Sc5GaN6 in C2/m was studied in RPBE, where its orientationally averaged effective hole mass (harmonic average) equals 0.431 m_e. Ga3Al2N5 in I-4m2 was studied in DFT (PBEsol), where its orientationally averaged effective hole mass (harmonic average) equals 0.504 m_e. Within DFT (PBEsol), monoclinic Ga₂Al₂PAs₃ in Cm (uniaxial strain ∥ [100]: +1%) is found to have an orientationally averaged effective hole mass (harmonic average) of 0.178 m_e, a strain energy per atom of 0.780 meV atom⁻¹ and a longitudinal stress in uniaxial tension (+) or compression (−) of 1.246 GPa. Within LDA+U, CuSO3 in P21/m (remark: doubtful) is found to have an orientationally averaged effective hole mass (harmonic average) of 1.078 m_e. Within DFT (PBEsol), monoclinic CsAuBr₂Cl in Cm ((100) plane strained biaxially by -1%) (remark: doubtful: the gap is so narrow that the bands may be inverted) is found to have an orientationally averaged effective hole mass (harmonic average) of 0.088 m_e. monoclinic BaSnN₂C₂S₂Cl₂ in Pm ((001) plane strained biaxially by +1.6%) was studied in DFT (PBEsol) (remark: doubtful), where its orientationally averaged effective hole mass (harmonic average) equals 1.040 m_e. Within DFT-LDA, monoclinic Cs₂FeGaS₄ in C2 (remark: doubtful) is found to have an orientationally averaged effective hole mass (harmonic average) of 2.712 m_e. Within DFT (PBEsol), rhombohedral MgCdWGeO₆ in R3 is found to have an orientationally averaged effective hole mass (harmonic average) of 1.587 m_e. Within DFT (PBEsol), orthorhombic ScSn₂TaO₆ in Pmm2 is found to have an orientationally averaged effective hole mass (harmonic average) of 0.522 m_e. A 2D sheet of MoSeTe was studied in DFT (PBEsol), where its orientationally averaged effective hole mass (harmonic average) equals 0.690 m_e. Within r2SCAN meta-GGA, Hf2ZrSiO8 in P2 (on the lattice of Hf2ZrTiO8) (remark: doubtful) is found to have an orientationally averaged effective hole mass (harmonic average) of 3.736 m_e. Within LAK, Sr2CaTi3O9 in P4/mmm (remark: doubtful) is found to have an orientationally averaged effective hole mass (harmonic average) of 1.168 m_e. orthorhombic Al₅B₂P₇ in Imm2 ((001) plane strained biaxially by +1.5%) was studied in DFT (PBEsol), where its orientationally averaged effective hole mass (harmonic average) equals 0.315 m_e, its strain energy per atom equals 3.932 meV atom⁻¹ and its average in-plane normal stress (+ tensile, − compressive) equals 2.373 GPa. BaCaTi2O6 in I-42m was studied in DFT (PBE) (remark: doubtful), where its orientationally averaged effective hole mass (harmonic average) equals 1.238 m_e. Within DFT (PBE), tetragonal Cs₂SnPbCl₆ in P4/mmm ((001) plane strained biaxially by +1%) is found to have an orientationally averaged effective hole mass (harmonic average) of 0.151 m_e, a strain energy per atom of 1.535 meV atom⁻¹ and an average in-plane normal stress (+ tensile, − compressive) of 0.662 GPa. Ti4PdPt3Si4 in P-43m was studied in DFT (PBEsol) (remark: doubtful), where its orientationally averaged effective hole mass (harmonic average) equals 0.797 m_e. Within revPBE+D3, orthorhombic SnGeO₄ in Pmn2₁ (uniaxial strain ∥ [100]: +1.5%) is found to have an orientationally averaged effective hole mass (harmonic average) of 1.545 m_e. Within r2SCAN meta-GGA, CrVO₄-III (remark: not the ground state; doubtful) is found to have an orientationally averaged effective hole mass (harmonic average) of 2.132 m_e. trigonal Ga₃Al₅As₈ in P3m1 ((112̄0) plane strained biaxially by -1.2%) was studied in DFT-LDA, where its orientationally averaged effective hole mass (harmonic average) equals 0.210 m_e, its strain energy per atom equals 3.131 meV atom⁻¹ and its average in-plane normal stress (+ tensile, − compressive) equals -1.893 GPa. Within AM05, orthorhombic HfTiO₄ in Pmc2₁ ((100) plane strained biaxially by -0.75%) is found to have an orientationally averaged effective hole mass (harmonic average) of 3.836 m_e. monoclinic ScIn₃O₆ in Cm was studied in DFT (PBE), where its orientationally averaged effective hole mass (harmonic average) equals 2.195 m_e. triclinic La₄LuSc₃O₁₂ in P1̄ (uniaxial strain ∥ [001]: +2%) was studied in DFT (PBEsol) (remark: doubtful), where its orientationally averaged effective hole mass (harmonic average) equals 1.104 m_e. Within DFT (PBEsol), monoclinic Al₄SnO₈ in C2/m ((001) plane strained biaxially by +0.75%) is found to have an orientationally averaged effective hole mass (harmonic average) of 4.354 m_e, a strain energy per atom of 1.302 meV atom⁻¹ and an average in-plane normal stress (+ tensile, − compressive) of 2.614 GPa. Within GLLB-SC, HfSn2S3Se3 in Cm is found to have an orientationally averaged effective hole mass (harmonic average) of 0.555 m_e. Within r2SCAN+SOC, cubic K₂TeCl₆ is found to have an orientationally averaged effective hole mass (harmonic average) of 1.722 m_e. trigonal CdZnTe₂ in P3m1 was studied in DFT (PBE), where its orientationally averaged effective hole mass (harmonic average) equals 0.181 m_e. Within PBE+D3(BJ), W3MoSe8 in Imm2 (-3% biaxial strain in the (010) plane) is found to have an orientationally averaged effective hole mass (harmonic average) of 0.605 m_e, a strain energy per atom of 27.70 meV atom⁻¹ and an average in-plane normal stress (+ tensile, − compressive) of -7.769 GPa. In4S5Se in C2 was studied in DFT-LDA (remark: doubtful: the gap is so narrow that the bands may be inverted), where its orientationally averaged effective hole mass (harmonic average) equals 0.644 m_e. Within DFT (PBEsol), orthorhombic GeSi₄C₅ in Imm2 (constrained to the SnSi₄C₅ lattice) is found to have an orientationally averaged effective hole mass (harmonic average) of 0.514 m_e. A sheet of BiSbSeTe2 was studied in DFT (PBEsol), where its orientationally averaged effective hole mass (harmonic average) equals 0.313 m_e. SrMgTi2O6 in Fm-3m was studied in RPBE (remark: doubtful), where its orientationally averaged effective hole mass (harmonic average) equals 1.346 m_e. rhombohedral AgYF₂I₂ in R3m was studied in PBE+D3(BJ), where its orientationally averaged effective hole mass (harmonic average) equals 0.682 m_e.